- O$_{6}$Ta$_{2}$Ti [P4$_{2}$/mnm], (001) facet, t$_{film}$ = 8.9 Å: r2SCAN+rVV10 electron affinity 3.6 eV
- CsFeH$_{6}$MgRb [P3m1]: AM05 volume 16 Å³/atom
- Al$_{4}$Ni$_{2}$TiZn [I4/mmm], substitutional Mo on the Ti site (Mo$_{Ti}$), 1 of 4 replaced: PBEsol (remark: doubtful: it relaxed to a cell whose proportions differ from the given one's by over 8%) density of states within about 0.4 eV of the Fermi level 0.351 states/eV per atom
- Al$_{4}$SiSnTe$_{2}$ [I$\bar{4}$]: LDA (remark: doubtful: it includes the strain energy of another functional's geometry) energy of mixing from Al2SiTe and Al2SnTe in the I-42d structure 6.306 meV/atom
- WHfTe3S [Cm]: rev-vdW-DF2 (remark: doubtful: it includes the strain energy of another functional's geometry) formation energy -0.5 eV/atom
- CaGe2P2 [C2/m]: BEEF-vdW reflectance at 589 nm 44.58 %, refractive index at 589 nm 4.547, extinction coefficient at 589 nm 1.432, refractive index at 193 nm 0.652, extinction coefficient at 193 nm 2.187
- At$_{3}$CsK$_{2}$ [P$\bar{3}$m1], (10$\bar{1}$0) facet, t$_{film}$ = 18.1 Å: r²SCAN electron affinity 1.9 eV
- Fe$_{4}$Si$_{2}$Zr [P4$_{2}$/mnm]: PBEsol transverse speed of sound in a polycrystal 3.806 km/s, elastic Debye temperature 548.8 K
- Cs$_{2}$I$_{3}$Rb [Immm]: HSE06 calculated smallest direct gap 4.811 eV
- V3Fe4Ga [Pmmm]: vdW-DF-cx (remark: doubtful: it includes the strain energy of another functional's geometry) formation energy -0.2 eV/atom
- Ti2Co3Ge [P63/mmc]: HSE06 calculated band gap 0.0 eV
- Mn$_{3}$Nb$_{2}$Ta [P4/mmm], (110) facet, t$_{film}$ = 8.6 Å: r²SCAN net magnetic moment 0.5 μB/atom
- PdSi$_{2}$Ti$_{2}$ [C2/m], neutral antisite Pd on the Ti sublattice (Pd$_{Ti}$) (site 1 of 2), 30-atom host supercell, chemical potentials taken from the elemental phases: AM05 (remark: doubtful: it includes the strain energy of another functional's geometry) formation energy 0.8 eV
- As$_{4}$SSc$_{6}$Se [C2]: HSE06 density of states within about 0.4 eV of the Fermi level 0.256 states/eV per atom
- sodium trifluorocuprate (NaCuF$_{3}$) [Pnma]: HSE06 formation energy -2.3 eV/atom
- IrSiSr [P4/nmm], neutral H interstitial (H$_{i}$), 24 atoms per supercell: optB88-vdW density of states within about 0.4 eV of the Fermi level 0.434 states/eV per atom
- Cu$_{2}$MgMnS$_{4}$ [I$\bar{4}$2m], (100) facet, t$_{film}$ = 8.0 Å: PET-OMat-S (machine-learned potential) surface energy 0.8 J/m2
- yttrium selenide fluoride (YSeF) [P6$_{3}$/mmc], substitutional Bi on the Se site (Bi$_{Se}$), 1 of 18 replaced: DD-r2SCANH net spin moment of the cell 1 μB, largest spin moment on one atom 0.338 μB
- BaMgO$_{8}$S$_{2}$ [R$\bar{3}$], neutral S vacancy (V$_{S}$), 48 atoms per supercell: HSE06 calculated gap between filled and empty levels 3.226 eV, net spin moment of the cell 6 μB, largest spin moment on one atom 1.459 μB
- S$_{2}$SeZn$_{3}$ [P$\bar{4}$m2], substitutional Te on the Se site (Te$_{Se}$), 1 of 8 replaced: SG4 (remark: doubtful: it includes the strain energy of another functional's geometry) substitution energy 0.8 eV
- C$_{4}$N$_{3}$Na$_{4}$P [Fmm2]: PET-OMat-S (machine-learned potential) (remark: doubtful: the cell and its end members may not have kept one structure) energy of mixing from NaCN and NaCP in the Pmmn structure 51.54 meV/atom
- La4AgIn [P4/mmm]: HSE06 (remark: doubtful: it includes the strain energy of another functional's geometry) formation energy -0.3 eV/atom
- AgMg$_{3}$Sr$_{4}$ [P4/mmm], (110) facet, t$_{film}$ = 14.3 Å: HSE06 (remark: doubtful: it includes the strain energy of another functional's geometry) surface energy 0.5 J/m2
- Fe$_{6}$Ni$_{2}$PdPt [P4mm]: PBEsol+DMFT calculated band gap 0.0 eV